r²SCAN gives ErIrGa (Pnma) a shear modulus of 38 GPa and a Young's modulus of 103 GPa.